Compound	Case	Method	Remark	E$_{seg}$ of In from mid-film, negative = favorable [eV per In]
unsupported (0001) nanosheet of 7 cation layers taken from the wurtzite polymorph of AlN (P6_3mc)	2×2 supercell, 3 × (OH⁻ on the +P face, H⁺ on the −P face), 1 In_Al per 33 Å² cell in the outermost −P cation layer	r2SCAN+rVV10	this method missed its lab check	-0.045
substrate-free (100) film of beta-Ga$_{2}$O$_{3}$ (C2/m) made up of 6 cationic layers	p(2×1), bare surfaces, 1 In_Ga per 35 Å² cell in the first subsurface cation layer, hkl on a = 12.2, b = 3.0, c = 5.8 Å	r2SCAN+rVV10	this method missed its lab check	-0.065
unsupported (10-10) nanosheet of 6 cation layers taken from the wurtzite polymorph of ZnO (P6_3mc)	2×1 surface cell, unpassivated surfaces, 1 In_Zn and 1 N_O co-doping per 34 Å² supercell, dopants in the first (outermost) cation layer	r2SCAN on r2SCAN+rVV10 geometries	the same calculation in r2SCAN+rVV10 missed its lab check	-0.529